Calculated properties

1. free-standing (111) slab of cubic (Fm-3m) HfO2 with 5 cation layers, uncovered surfaces, symmetry kept fixed: one-shot HSE06 on r²SCAN+rVV10 orbitals and geometries (remark: this method missed its lab check; keeps its phase only while its symmetry is held; the k-mesh can miss a band edge) bulk-referenced ionization potential (average of the two surfaces) 7.90 eV
2. amorphous HfSiO4 network, reaction Hf-O + HCl → Hf-Cl + H-O of one molecule with one Hf-O bond, at one 1.99 Å bond picked for a low transition state, with the attacked Hf bonded to 5 O, and the leaving O to 1 Si and 1 Hf at an angle of 109° to the bond, in the product: r²SCAN+rVV10 (remark: a learned potential made the glass; other bonds change too; the attacked bond doesn't fully break) interatomic distance from the attacked Hf center to the leaving-group O 2.22 angstrom, distance between the attacked Hf and the Cl of the molecule 2.46 angstrom, distance between the Cl of the molecule and the transferred H 2.63 angstrom, distance between the leaving O and the transferred H 0.99 angstrom
3. the first transition state in the aqueous cleavage of the Si-O bond of Si(NH2)(OH)2-OSiH3 (a cluster model of silicon oxynitride) by acid hydrolysis with H3O⁺, 3 further explicit waters, etchant at 1 mol/L, associative path; at this point: Si-O forms: ωB97M-V/SMD//B3LYP-D4 WBI(Si–O_leaving) 0.73, net atomic charge of the silicon centre from intrinsic atomic orbitals 1.89 e, intrinsic atomic orbital (IAO) charge of the departing oxygen -1.02 e, Wiberg index of the developing Si···O bond 0.20
4. bare W(110), reaction Hf(NMe2)4 → C8H23HfN4* + H* (by C-H scission; Hf(NMe2)4 = tetrakis(dimethylamido)hafnium) at a full inhibitor layer of iodoethane (bound by EtI → C2H4* + I* + ½ H2; 2.7 per nm²), 1.48 nm² cell: r²SCAN+rVV10 (remark: the inhibitors move aside, over an unknown barrier) reacting C-H distance at the transition state 1.70 angstrom, reacting H-W distance at the transition state 2.20 angstrom, reacting C-W distance at the transition state 3.01 angstrom
5. (010) YF3, reaction Y(PMe3)* + 3 F* → Y vacancy + YF3(PMe3)(g) at a top Y atom (originally bonded to 8 F), surface unit cell of 1.66 nm²: r²SCAN+rVV10 (remark: not checked against measurements) etch product desorption energy 6.39 eV
6. the gas-phase addition MoO2F2 + H2 → Mo(OH)2F2: ωB97X-D3(BJ) Hirshfeld partial charge on the Mo atom of the first reactant 1.10 e, length of the H-H bond of the second reactant that undergoes reaction 0.76 angstrom, second-reactant H–H Mayer bond order for the bond that reacts 1.00
7. the gas-phase oxidative addition Ru(cymene) + H2 → RuH2(cymene), cymene: p-cymene: r²SCAN-D4//ωB97X-D3(BJ) (ωB97X-V for some structures) (remark: the same calculation in ωB97M-V missed its lab check on activation energies; DFT didn't confirm the whole path) enthalpy of the transition state at 298 K relative to the separated reactants for step 2 of 2 on the triplet pathway -93.9 kJ mol⁻¹
8. magnesium aluminum oxide spinel (Fd-3m, cubic), molybdenum substituting for aluminum (Mo_Al), atoms exchanged with reservoirs of the pure elements: rev-vdW-DF2 with HSE06 band edges (remark: not checked against measurements) E_form (E_F at midgap) 5.29 eV, favored charge state for the Fermi level at the gap center 1 e
9. the aqueous cleavage of the Si-O bond of SiF2-O in the ring SiF2O(SiH2O)4 (a cluster model of SiO2) by HF2⁻, 3 further explicit waters, etchant at 1 mol/L, associative path: PBE0-D3(BJ)/SMD//B3LYP-D4 (remark: this method missed its lab check) Gibbs free energy change at 25 °C on going from the separated reactants to transition state 4 (breaking of the Si-O bond) 12.2 kJ mol⁻¹, relative Gibbs energy of the post-reaction complex (25 °C, separated reactants as zero) -5.1 kJ mol⁻¹
10. silicon (Fd-3m, cubic), fully relaxed (111)[1-10] shear deformation: r²SCAN (remark: not checked against measurements) engineering shear strain γ at the ideal shear strength 28 %
11. the reaction cyclo[C(CHCH2)CHCHCHCHCH]* → cyclo[C(CHCH)CHCHCHCHCH]* + H* on Mo(111): harmonic transition-state theory on optB88-vdW//rev-vdW-DF2 (remark: the same calculation in rev-vdW-DF2 missed its lab check on barriers) base-10 logarithm of the forward reaction rate constant in s⁻¹ at 200 °C 5.0, base-10 logarithm of the forward reaction rate constant in s⁻¹ at 300 °C 6.3, base-10 logarithm of the forward reaction rate constant in s⁻¹ at 400 °C 7.3, log10 of the reverse rate coefficient in s⁻¹ per surface site at 300 °C, for unit coverages of the reacting species 5.7, log10 of the reactive sticking probability at 300 °C 0.0
12. MoSi2 (I4/mmm), free-standing 1.13 nm thick (110) film, 5 atomic layers, with 5.6 N atoms/nm² adsorbed in an ordered layer on the top face: RPBE on rescaled r²SCAN geometries (remark: this method missed its lab check on elements' work functions) WF (avg. of top and bottom faces) 4.44 eV